DFT results

When W3CrB4 in Imm2 is calculated with PET-OMat-S (machine-learned potential), the volume is 10.0 Å³ per atom. We ran PBEsol on the (100) surface plane of BaCoSi2 in Pmmn, orthorhombic (3.9 Å film) and found that its surface energy is 1.22 J/m². We ran r2SCAN on La substituting for Mg (La_Mg) (site 2 of 2) in Mg3Zn4O7 in Imm2, orthorhombic (1 in 6) and found that its substitution energy is 0.35 eV. We ran r2SCAN on the (010) surface of InGa4NAs4 in Cm (3.9 Å film) and found that its mean distance to the nearest neighbour is 2.207 Å, its distance between the film's outermost nuclei is 3.347 Å and its shortest distance between two atoms is 1.855 Å. We ran PBEsol on a neutral missing S atom (v_S) (5-fold site) in Sc6ZrS8 in Fm-3m, cubic (30-atom cell) and found that its density of states within about 0.4 eV of the Fermi level is 0.471 states/eV per atom. When the neutral Sb self-interstitial (Sb_i) in Ga4BAs3Sb2 in Cm, monoclinic (30-atom cell) is calculated with HSE06, the theoretical gap between filled and empty levels is 0.000 eV. When Ag6ZnSn2 in Immm, orthorhombic is calculated with TM, the density of states within about 0.2 eV of the Fermi level is 0.327 states/eV per atom. When CaAu2Al in R-3m, rhombohedral is calculated with r2SCAN, the density of states within about 0.2 eV of the Fermi level is 0.421 states/eV per atom and the mean Fermi velocity is 8.385 10⁵ m/s. We ran HISS on N substituting for S (site 1 of 3) in In6Se3S5 in R3m (1 in 10) and found that its density of states within about 0.4 eV of the Fermi level is 0.094 states/eV per atom. We ran r2SCAN on Sb substituting for Te (Sb_Te) in Y2Se2Te in Immm, orthorhombic (1 in 7) and found that its substitution energy is 2.00 eV. When the (111) surface of Pt3O4 in Pm-3n (4.8 Å film) is calculated with HSE03 (remark: doubtful: it includes the strain energy of another functional's geometry), the surface energy is 1.91 J/m². When a neutral vanadium-on-Ti antisite defect (6-fold site) in Ti3VTe6 in R-3, rhombohedral (30-atom cell, from the pure elements) is calculated with PBEsol, the defect formation energy is 1.12 eV. We ran r2SCAN on Fe3PtNi2 in P4/mmm, tetragonal and found that its energy of formation is -0.15 eV per atom. We ran r2SCAN on Bi substituting for Cu in 2H-CuAlO2 in P63/mmc (1 in 8) and found that its lattice constant a is 2.847 Å, its lattice constant c is 11.66 Å, its mean distance from the doped site to its 2 nearest neighbours is 2.193 Å and its change in volume per atom is 3.368 %. We ran r2SCAN on VCo3 in P63/mmc, hexagonal and found that its density of states within about 0.4 eV of the Fermi level is 0.814 states/eV per atom. We ran PBEsol on the (11-20) surface of NbPtGe in P-6m2 (10.8 Å film) and found that its work function is 4.83 eV.